Computed values

HSE06 ΔSCF on r2SCAN+rVV10 geometries run on α-cristobalite SiO2(101) surface with 4.9 single silanol groups per nm², C atom (in a molecule with no bond to the surface; bonded to 2 H and 2 C; one of 2 alike) of intact adsorbed (benzene)(1,3-cyclohexadiene)ruthenium, areal coverage of 0.61 per square nanometer (remark: not checked against measurements) finished: core-level C 1s binding-energy shift (relative to C bonded to 2 H and 2 C in gaseous Ru(C6H6)(chd)) = 0.25 eV
r2SCAN ΔSCF on r2SCAN+rVV10 geometries run on hydroxylated monoclinic HfO2(-111), with 2.3 terminal OH and 2.3 bridging OH per nm², C atom (in CHO2; bonded to H and 2 O) of reacted HCOOH (split into CHO2 (on Hf) and H (on O)), coverage 0.76 per nm² (remark: not checked against measurements; other products may be lower; less sure, as electrons probably drifted into a level that the hole pulls down) finished: ΔEb(C 1s) relative to the C site with bonds to H and 2 O in an isolated HCOOH molecule = -1.80 eV, final-state (screening) part of the C 1s shift (relative to C bonded to H and 2 O in gaseous HCOOH) = -2.17 eV
HSE06 ΔSCF on r2SCAN+rVV10 geometries run on amorphous Al2O3 with 7.2 F per nm², C atom (in CH3; bonded to 3 H, and to Al of the surface) of reacted InMe3 (split into C2H6In (on F) and CH3 (on Al)), coverage 0.90 per nm² (remark: not checked against measurements; one small patch, and a learned potential made the glass; the surface is metastable, as it has a lower form; other products may be lower) finished: C 1s core-electron binding energy shift (ΔCEBE) from C attached to 3 H and one In in gaseous Me3In = 1.02 eV